First-principles data

Task: estimate the r2SCAN result for a neutral interstitial H atom (H_i) in niobium(IV) carbide (P63/mmc) (36 atoms per supercell).
Answer: density of states N(E) averaged over approximately EF ± 0.4 eV 0.408 states/eV per atom

Task: estimate the GFN1-xTB (tight binding) result for a neutral S antisite on the Se site (S_Se) (site 1 of 4) in Nb1 S4 Se4 W3 (Pm) (24 atoms per supercell).
Answer: density of states N(E) averaged over approximately EF ± 0.4 eV 0.306 states/eV per atom

Q: What does r2SCAN give for a neutral Nb antisite on the Mo site (Nb_Mo) in Mo1 N2 Nb1 (Pmm2) (32 atoms per supercell)?
A: The density of states N(E) averaged over approximately EF ± 0.4 eV is 0.358 states/eV per atom.

Task: estimate the PBEsol result for a neutral Sb antisite on the Al site (Sb_Al) (next to 1 As and 3 Sb) in Al2 As1 Ga3 Sb4 (Cm) (30 atoms per supercell).
Answer: density of states N(E) averaged over approximately EF ± 0.4 eV 0.118 states/eV per atom

Q: What does PBEsol give for Au5 Cu1 Ni6 (Pmm2)?
A: The density of states N(E) averaged over approximately EF ± 0.4 eV is 1.030 states/eV per atom and the highest spin magnetic moment among all atomic sites is 0.326 μB.

Task: estimate the PBE result for In substituting for Au in Au (Im-3m) (1 in 32) (remark: doubtful).
Answer: density of states N(E) averaged over approximately EF ± 0.4 eV 0.311 states/eV per atom

Q: What does r2SCAN give for O6 Re1 Sr2 V1 (Fm-3m) (remark: doubtful)?
A: The density of states N(E) averaged over approximately EF ± 0.4 eV is 0.457 states/eV per atom, the spin polarisation near the Fermi level is -5.52 % and the highest spin magnetic moment among all atomic sites is 1.071 μB.

Q: What does r2SCAN give for a Co atom occupying a Ni lattice site (Co_Ni) in Al1 Ni2 O4 (I41/amd) (substituted fraction x = 1/8) (remark: not the ground state; doubtful)?
A: The density of states N(E) averaged over approximately EF ± 0.4 eV is 0.375 states/eV per atom and the spin polarisation near the Fermi level is 13.86 %.